Formula; Symmetry; Case; Theory; Remark; Result
β-Ga₂O₃; C2/m; fluorine–carbon defect pair (F_O–C_O); hybrid DFT (HSE06); the host may rearrange around C_O–F_O(+3); "(3+/+) transition level above the valence band 2.06 eV; (3+/+) transition level below the conduction band 2.12 eV"
NbRhGe; F-43m; interstitial H; hybrid DFT (HSE06); further charges may be stable; "(+/-) transition level above the valence band 1.33 eV; (+/-) transition level below the conduction band 0.01 eV"
orthorhombic BaMgO₂; Cmcm; lithium on the magnesium site (Li_Mg); hybrid DFT (HSE06); further charges may be stable; "(0/-) acceptor level above the valence band 0.70 eV; (0/-) acceptor level below the conduction band 3.99 eV"
hafnon (HfO₄Si); -; hydrogen–phosphorus defect pair (Hᵢ–P_Si); hybrid DFT (HSE06); some electrons of P_Si–H_i(-4) may be the host's own; "(2-/4-) transition level above the valence band 6.62 eV; (2-/4-) transition level below the conduction band 0.62 eV"
tetragonal ordered Mg₀.₂₅Hg₀.₂₅Cd₀.₅Se; I4̄2m; selenium vacancy defect (Vac_Se); hybrid DFT (HSE06); further charges may be stable; "(2+/0) transition level above the valence band 1.11 eV; (2+/0) transition level below the conduction band 0.49 eV"
triclinic AlAs₂K₃; P1̄; interstitial arsenic (Asᵢ); hybrid DFT (HSE06); further charges may be stable; "(0/-) acceptor level above the valence band 0.38 eV; (0/-) acceptor level below the conduction band 0.78 eV"
Mg2HgS3; Fdd2; Pm on Hg's site; hybrid DFT (HSE06); 4f levels left out; "(+/0) donor level above the valence band 2.70 eV; (+/0) donor level below the conduction band 0.04 eV"
rhombohedral Se₈Sn₃Te; R3̄m; interstitial tellurium (Teᵢ); r2SCAN+rVV10 with HSE06 band edges; further charges may be stable; "(2+/+) double donor level above the valence band 0.26 eV; (2+/+) double donor level below the conduction band 0.05 eV; (+/0) donor level above the valence band 0.29 eV; (+/0) donor level below the conduction band 0.01 eV"
hexagonal perovskite BaNiO₃; -; antisite barium on the nickel sublattice (Ba_Ni); r2SCAN with HSE06 band edges; further charges may be stable; "(+/0) donor level above the valence band 1.82 eV; (+/0) donor level below the conduction band 1.43 eV; (0/-) acceptor level above the valence band 1.96 eV; (0/-) acceptor level below the conduction band 1.29 eV"
orthorhombic B₁₀CaH₄Li₄O₂₀; Pnc2; oxygen vacancy defect (Vac_O), site 4c at 0.39 0.09 0.06; r2SCAN with HSE06 band edges; further charges may be stable; "(2+/0) transition level above the valence band 3.19 eV; (2+/0) transition level below the conduction band 3.66 eV"
triclinic Ca₂O₁₀Si₂SnTi; P1̄; aluminum on the tin site (Al_Sn); r2SCAN with HSE06 band edges; -; "(+/0) donor level above the valence band 0.87 eV; (+/0) donor level below the conduction band 4.18 eV; (0/-) acceptor level above the valence band 1.40 eV; (0/-) acceptor level below the conduction band 3.65 eV"
orthorhombic B₂CsO₆Ta; Pmn2₁; hydrogen interstitial (Hᵢ); r2SCAN with HSE06 band edges; -; "(+/-) transition level above the valence band 3.85 eV; (+/-) transition level below the conduction band 1.08 eV"